Simulation summary

## Zn4SiGe3O12 (space group Cm), +1% (010) biaxial strain
hybrid DFT (HSE06) results
computed direct gap Eg,dir: 4.777 eV
E_strain: 0.210 meV/atom
average in-plane normal stress (+ tensile, − compressive): 0.700 GPa

## γ-Si3N4 (space group Fd-3m), +1.5% biaxial strain in the (111) plane
DFT (LDA) results
computed direct gap Eg,dir: 2.911 eV
measured: unstrained Si3N4 (c (cubic), Fd-3m): band gap 4.8 eV

## YAuTe2 (space group R-3m)
DFT (r2SCAN) results
computed direct gap Eg,dir: 0.984 eV

## In2Se5 (space group Cc), uniaxially strained by -1% along [100]
r²SCANh results
computed direct gap Eg,dir: 2.106 eV

## Cd6S2SeTe3 (space group Cm), +2% (001) biaxial strain, out-of-plane dimension fixed
GW (G₀W₀@r²SCAN) results
computed direct gap Eg,dir: 1.212 eV

## GaAlPAs (space group P3m1), +3% (0001) biaxial strain, out-of-plane dimension fixed
DD-PBE0 results
computed direct gap Eg,dir: 1.263 eV

## Na2TaNbO6 (space group R3)
GW (G₀W₀@r²SCAN) results
computed direct gap Eg,dir: 4.369 eV

## Sr2B2SiO7 (space group P-421m)
hybrid DFT (HSE06) results
computed direct gap Eg,dir: 7.095 eV

## Sc2InAl2N5 (space group P-1), at the lattice parameters of Sc2InGa2N5
hybrid DFT (HSE06) results
computed direct gap Eg,dir: 3.292 eV

## In2Ga2S3Se (space group R3m)
r²SCANh results
computed direct gap Eg,dir: 1.760 eV

## AgAlGeO4 (space group I-4), -1.2% (001) biaxial strain
DD-PBE0 results
computed direct gap Eg,dir: 3.342 eV

## KZnAs (space group P63/mmc), at the lattice parameters of RbZnAs
hybrid DFT (HSE06) results
computed direct gap Eg,dir: 0.801 eV
directional harmonic mean hole mass ⟨1/mh*⟩⁻¹: 0.140 m_0

## Na2AlH5 (space group P4/mmm)
DFT (LDA) results
computed direct gap Eg,dir: 1.694 eV

## chalcopyrite AgInSe2 (space group I-42d), +1.6% uniaxial strain along [001]
GW (G₀W₀@HSE06) results
computed direct gap Eg,dir: 0.991 eV
median energy of optical transitions: 5.117 eV
measured: unstrained AgInSe2 (chalcopyrite, I-42d): band gap 1.24 eV

## Sr4Sb2O (space group I4mm)
AM05 results
computed direct gap Eg,dir: 1.034 eV

## MgLa2SiO6 (space group R-3), -1.2% (0001) biaxial strain
DFT (PBEsol) results
computed direct gap Eg,dir: 4.102 eV